r²SCAN+rVV10 run on β-Si3N4 (0001) surface without adsorbates, Sn atom (bonded to 4 N, and to N of the surface) of intact adsorbed Sn(NMe2)4, surface coverage 0.67 nm⁻² (remark: the surface is metastable, as it has a lower form) finished: shortest Sn–N bond = 2.04 Å, distance from Sn to its farthest bonded N neighbor = 2.34 Å, adsorbate–surface Sn–N bond length = 2.14 Å, perpendicular height above the outermost heavy atom of the adsorbate-free substrate = 1.7 Å
HSE06 run on regular Ge-Ge bond site in the near-interface region of Ge(001) with a nitrided GeO2 dielectric, distance to interface 2 = 0.1 Å, in a-GeO2, nearest neighbors 3 × Ge, 1 × O (remark: one site in one model; one charge is only metastable; this method missed its lab check) finished: 0/-2 CTL with respect to the VBM of Ge = 1.26 eV, CTL (0/-2) depth below the Ge CBM = -0.59 eV, defect level (0/-2) above EV of a-GeO2 = 4.61 eV, EC − Et (0/-2, a-GeO2) = 0.58 eV
one-shot HSE06 on r²SCAN+rVV10 orbitals and geometries run on 6-cation-layer rutile (P42/mnm) GeO2(100) slab in vacuum, double-sided adsorption, 3 H2O per side per (2×2) cell of 51 Å² (remark: not checked against measurements; sensitive to the arrangement of H; the k-mesh can miss a band edge) finished: IP (average of both sides) = 7.80 eV, χ (mean of both faces) = 3.74 eV, calculated band gap (counting any surface states) = 4.06 eV
r²SCAN run on cubic Al1 Os1 in No. 221, free-standing (111) nanofilm (thickness 0.78 nm), 9 atomic planes, top and bottom surfaces terminated by aluminum finished: g(EF), electronic density of states per atom at the Fermi level = 0.873 states/(eV atom)
HSE06 + transition-state theory with r²SCAN prefactors run on interstitial H in a non-crystalline In-Ga-Zn mixed oxide (In:Ga:Zn = 3:1:1 by moles of metal), structure 7, 168 atoms per cell (remark: a learned potential made the glass; the activation energy is too high, to judge by measurements) finished: log₁₀(D / cm² s⁻¹) in charge state +1 at 200 °C = -13.9
HSE06 on r²SCAN geometries run on amorphous Ga-Zn oxide (Ga:Zn = 1:1), O atom (bonded to 2 Ga and 1 Zn; 3.51 Å from the defect) at interstitial H (charge -1; as H on metal; nearest metals Ga at 1.5 Å, Zn at 2.1 Å, Ga at 2.7 Å, Zn at 2.9 Å and Ga at 3.1 Å) (remark: such values missed their lab check; a learned potential made the glass; usually not the lowest form at this charge; includes a lasting rearrangement of the glass) finished: ¹⁷O QCC (C_Q) = -3.59 MHz
PBEsol run on NaCl-type SrO with 8 Ba substituted for Sr per 16 formula units, 1 SQS cell, unstressed, sp. gr. P1, apc ≤ bpc ≤ cpc, monodomain, 0 K, const. strain (remark: the same calculation in r2SCAN+rVV10 missed its lab check) finished: lowest principal value of the static dielectric constant κ = 48.4, middle eigenvalue of ε_static = 57.6, largest principal component of the total (electronic + ionic) static dielectric tensor = 78.8
HSE06 run on As-vacancy defect near the interface of pseudomorphically strained Al0.25Ga0.75As on GaAs(001), depth in Al0.25Ga0.75As = 2.1 Å relative to interface 1, first-shell neighbours 1×Al, 3×Ga (remark: one site in one model; one charge is only metastable; this method missed its lab check) finished: offset ΔQ of the potential energy minima in the configuration coordinate diagram, +3/+1 = 13.1 amu^½ Å
G0W0@ωB97X-D3(BJ)//ωB97X-D3(BJ) run on gaseous C4H2, name: butadiyne finished: binding energy of occupied level 1, counted from the highest, with levels of like energy grouped = 10.3 eV, binding energy of occupied level 2, counted from the highest, with levels of like energy grouped = 12.9 eV, binding energy of occupied level 3, counted from the highest, with levels of like energy grouped = 17.5 eV, binding energy of occupied level 4, counted from the highest, with levels of like energy grouped = 18.2 eV
PBEsol ΔSCF on r²SCAN+rVV10 geometries run on anatase TiO2(001) hydroxylated to 4.7 terminal OH groups/nm², N atom (in C8H24N4Ta; bonded to 2 C and Ta; one of 4 alike) of the adsorbed product of the step O-H* + Ta(NMe2)5 → O-Ta(NMe2)4* + HNMe2, surface coverage 0.78 nm⁻² (remark: not checked against measurements; the real surface's full reconstruction is left out; the product may have lower forms) finished: N 1s BE shift, ref. N bonded to 2 C and Ta in gaseous Ta(NMe2)5, averaged over 5 such atoms = 0.77 eV
PBEsol on HSE06 geometries run on monoclinic HfO2 in No. 14, Y substituting for Hf next to S substituting for O (Y_Hf–S_O), charge 0, spin 1/2, on the O site with 3 Hf at a mean 2.08 Å, about C1 symmetry, nucleus: O with 3 Hf at 2.11 to 2.24 Å and 1 Y at 2.32 Å, 2.92 Å from the atom with the most spin (remark: this charge is never the stable one) finished: a_iso(¹⁷O) = -10.4 MHz, anisotropic part b of the ¹⁷O hyperfine interaction (A∥ = a_iso + 2b) = -6.44 MHz, ¹⁷O quadrupolar coupling constant CQ = 0.50 MHz, site spin magnetisation (Voronoi-cell integration) = 0.045 electrons
r²SCAN run on Mn at the Co site of the Σ9 (221) symmetric tilt grain boundary about [1-10] in fluorite CoSi2, 2.36 at/nm² of solute (remark: a lower, rearranged form isn't counted) finished: shortest Mn–Si interatomic distance = 2.32 Å, shortest Mn–Co interatomic distance = 2.66 Å, Bader charge qB of the Mn impurity = 0.05 e, normal expansion relative to the clean grain boundary = 0.03 Å
RPBE//r²SCAN+rVV10 run on otherwise clean GaSb(110), reaction C2H5* + H* → C2H6(g) (recombinative desorption) at two top atoms that face each other across a trough (Ga-C2H5 and Sb-H), 1.58 nm² cell (remark: not checked against measurements) finished: reaction energy with products at infinite separation = -1.27 eV, reaction energy, final state = products on the surface before desorption = -1.10 eV, desorption energy of the gaseous product = -0.17 eV
rev-vdW-DF2 run on SiBr3N(CH3)2 adsorbed on Si-terminated ZrSi2(021) (axes c < a < b) (remark: this method missed its lab check on binding energies) finished: Gibbs free energy change on adsorption (harmonic) at 200 °C and 10 Pa = 0.66 eV, Gibbs free energy change on adsorption (harmonic) at 300 °C and 10 Pa = 0.94 eV, Gibbs free energy change on adsorption (harmonic) at 400 °C and 10 Pa = 1.22 eV
r²SCAN run on rhombohedral BaTiO3 in No. 160, Sc substituting for Ba (Sc_Ba) finished: no. of unpaired e⁻ (charge +1) = 0.0, no. of unpaired e⁻ (charge 0) = 1
HSE06 ΔSCF on r²SCAN geometries run on Ga2O3 in the amorphous phase, no defects, quench #7 (remark: such values missed their lab check; a learned potential made the glass) finished: Δ[EB(O 1s) − EB(Ga 2p)] (mean binding energies, relative to crystalline β-Ga2O3) = -0.08 eV
r²SCAN+rVV10 run on a shorted capacitor of polar (Pca21) Hf0.5Zr0.5O2 (111) between Ru(0001) electrodes, 6 cation planes thick, ordered alloy, hcp Ru strained to fit the film, abrupt single-domain model, polarization counted from cubic fluorite, with Mo in place of the metal of the electrode's first plane at its top interface, polarized toward the top interface, at the interface that the polarization points away from (remark: not checked against measurements) finished: vertical distance between the outermost film cations and the electrode's surface plane = 2.86 Å, rumpling of the electrode's first atomic plane = 0.15 Å, QTAIM charge per unit area on the closer half of the electrode = 1.27 e/nm², average net Bader charge of the outermost O in the film = -1.25 e, z(outermost O) − z(outermost cations) in the film (z pointing outward) = 0.94 Å
r²SCAN run on a-Ga-Zn-O (cation ratio Ga:Zn = 1:2), Zn atom (bonded to 4 O; 3.90 Å from the defect) at interstitial H (charge -1; as a hydroxyl; nearest metals Zn at 2.5 Å, Ga at 2.5 Å, Zn at 2.6 Å, Zn at 2.7 Å and Zn at 3.0 Å) (remark: not checked against measurements; a learned potential made the glass; metals trap two of the electrons, and in HSE06 such forms are almost never as stable as charge +1; includes a lasting rearrangement of the glass; without the cell's charged background, about 0.2 eV higher per unit of positive charge; with the core hole its sign may differ) finished: initial-state chemical shift of the Zn 1s binding energy from its mean in the defect-free film = -0.02 eV, defect-induced initial-state shift in the Zn 1s binding energy of the same atom = 0.15 eV
ωB97X-D3(BJ) run on the gas-phase oxidative addition Rh(hfac)(CO) + Si2H6 → Rh(SiH3)2(hfac)(CO), hfac: hexafluoroacetylacetonate (remark: the bond is only partly broken in the product) finished: cleaved Si-Si bond distance in the product = 2.82 Å, Mayer bond order between the formerly bonded Si atoms in the product = 0.20, length of the newly formed Rh–Si bond in the product = 2.31 Å, q_Hirshfeld(Rh) in the product = 0.26 e
r²SCAN with HSE06 band edges run on dysprosium sesquioxide (Dy2O3) in Ia-3, Pb substitutional on Dy, substitutional site 8a, coordination number 6 with O ligands, mean bond length at the site 2.28 Å (remark: such peaks were too low in GaN; this method missed its lab check on levels) finished: emission maximum assuming radiative electron capture by a center of charge +1 = 1.49 eV
harmonic transition-state theory on rev-vdW-DF2 run on CH3CH2OH(a) → CH2CH2OH(a) + H(a) on Rh(111) precovered with 1.3 hexafluoroacetylacetonato ligands/nm², 1.57 nm² cell, hfac: hexafluoroacetylacetonate (remark: this method missed its lab check on clean surfaces' barriers) finished: log10 k_fwd (s⁻¹) at 200 °C = 6.5, log10 k_fwd (s⁻¹) at 300 °C = 7.5, log10 k_fwd (s⁻¹) at 400 °C = 8.2, 300 °C reverse rate constant per site at unit coverages, log10(k/s⁻¹) = 7.9
G0W0@ωB97X-D3(BJ)//ωB97X-D3(BJ) run on gaseous Cu(acac)(thf), name: (acetylacetonato)(tetrahydrofuran)copper (remark: not checked against measurements) finished: binding energy of occupied level 25, counted from the highest, with levels of like energy grouped = 18.5 eV, binding energy of occupied level 26, counted from the highest, with levels of like energy grouped = 20.4 eV, binding energy of occupied level 27, counted from the highest, with levels of like energy grouped = 20.5 eV, binding energy of occupied level 28, counted from the highest, with levels of like energy grouped = 21.8 eV, binding energy of occupied level 29, counted from the highest, with levels of like energy grouped = 23.2 eV, binding energy of occupied level 30, counted from the highest, with levels of like energy grouped = 23.8 eV
BEEF-vdW on rescaled rev-vdW-DF2 geometries run on near-surface diffusion of Cl away from the bulk in Al/Ni-terminated NiAl(110), chlorine at 1.4 atoms/nm², subsurface-to-surface, from the lowest-energy site 2.15–4.3 Å deep to the lowest-energy surface site (remark: not checked against measurements; the saddle leads to a state with a displaced host atom; not the effective barrier, as the route passes a lower minimum that would trap the atom) finished: energy of the saddle point relative to the starting site, without zero-point energy = 0.04 eV
r²SCAN+rVV10 run on otherwise H-covered Ge(110), band of the Ge-H stretch of GeH bonded to four Ge (one mode per cell) at the reacting site after the step GeH3* → GeH* + H2(g) (at two bonded surface atoms (Ge-GeH3 and Ge-H)), 1.4 nm² cell (remark: not checked against measurements; the product may have lower forms) finished: integrated IR absorption intensity per cell, polarised along the surface normal = 5.9 km/mol